First-principles data

crystal & symmetry & system & method & remark & surface energy γ [J/m^2] \\
\hline
CdZrF6 & Fm-3m & (001) surface, 12.7 Å film & WC & doubtful: it includes the strain energy of another functional's geometry & 0.31 \\
rubidium nickel chloride (Rb$_{2}$NiCl$_{5}$) & I4mm, no. 107 & (100) surface, 10.5 Å film & HSE & - & 0.12 \\
Y3Ir & Pnma & (100) surface, 7.2 Å film & GGA-PBEsol & - & 1.33 \\
La$_{6}$PSb$_{5}$ & C2/m, no. 12 & (010) surface, 6.8 Å film & LDA & doubtful: it includes the strain energy of another functional's geometry & 1.12 \\
Ti-Mo-Pt compound Ti$_{3}$MoPt & Cmcm, no. 63 & (001) surface, 6.6 Å film & r²SCAN & - & 2.31 \\
Ir-Cu compound IrCu$_{8}$ & I4/mmm, no. 139 & (100) surface, 7.6 Å film & r²SCAN & - & 1.80 \\
Zr4N5 & C2/m & (001) surface, 6.8 Å film & r²SCAN & - & 1.42 \\
titanium molybdenum silicide (TiMoSi$_{4}$) & C2/m, no. 12 & (001) surface, 7.1 Å film & r²SCAN+SOC & doubtful: it includes the strain energy of another functional's geometry & 1.34 \\
La-Ir-Ag compound La$_{2}$IrAg & R$\bar{3}$m, no. 166 & (11$\bar{2}$0) surface, 4.2 Å film & SevenNet-0 (machine-learned potential) & - & 0.66 \\
Mg-In-Sn compound Mg$_{7}$InSn$_{2}$ & I4/mmm, no. 139 & (100) surface, 7.2 Å film & MS-B86bl & doubtful: it includes the strain energy of another functional's geometry & 0.59 \\
BiSO & I4/mmm, no. 139 & (100) surface, 7.8 Å film & MACE-MPA-0 (machine-learned potential) & - & 0.44 \\
Ta-Cu compound Ta$_{5}$Cu & C2/m, no. 12 & (110) surface, 9.6 Å film & EAM (force field) & - & 2.43 \\
cesium ruthenium oxide (Cs$_{4}$RuO$_{4}$) & I4/m, no. 87 & (001) surface, 5.9 Å film & PET-OMat-S (machine-learned potential) & not the ground state & 0.10 \\
UB$_{2}$C & Pmma, no. 51 & (001) surface, 8.1 Å film & r²SCAN & - & 3.16 \\
gold nickel antimonide (AuNiSb) & F$\bar{4}$3m, no. 216 & (110) surface, 6.4 Å film & LDA & doubtful: it includes the strain energy of another functional's geometry & 1.15 \\
Ba-Pb compound BaPb$_{3}$ & R$\bar{3}$m, no. 166 & (0001) surface, 5.7 Å film & optB88-vdW & doubtful: it includes the strain energy of another functional's geometry & 0.42 \\
lithium azide (LiN$_{3}$) & - & (010) surface, 6.6 Å film & HISS & doubtful: it includes the strain energy of another functional's geometry & 0.15 \\
Ta-Pd-Zn compound TaPd$_{5}$Zn$_{4}$ & P4/mmm, no. 123 & (110) surface, 4.0 Å film & PET-MAD-S 1.6 (machine-learned potential) & - & 1.64 \\
Ta-Fe compound Ta$_{5}$Fe & P4/mmm, no. 123 & (101) surface, 12.1 Å film & PET-OMat-S (machine-learned potential) & - & 2.48 \\
yttrium scandium indium nitride (Y$_{3}$Sc$_{2}$InN$_{6}$) & Cmmm, no. 65 & (010) surface, 14.2 Å film & GGA-PBEsol & - & 1.12 \\
scandium niobium nitride (ScNbN$_{2}$) & P6$_{3}$/mmc, no. 194 & (11$\bar{2}$0) surface, 6.1 Å film & r²SCAN+SOC & doubtful: it includes the strain energy of another functional's geometry & 3.02 \\
RhCu2In & I-4m2 & (100) surface, 3.9 Å film & r²SCAN & - & 1.47 \\
strontium platinum hydride (SrPtH$_{4}$) & Immm, no. 71 & (001) surface, 3.5 Å film & WC & doubtful: it includes the strain energy of another functional's geometry & 0.32 \\
tantalum nickel arsenide (TaNi$_{7}$As$_{2}$) & I4/mmm, no. 139 & (100) surface, 5.5 Å film & HSE & doubtful: it includes the strain energy of another functional's geometry & 1.70 \\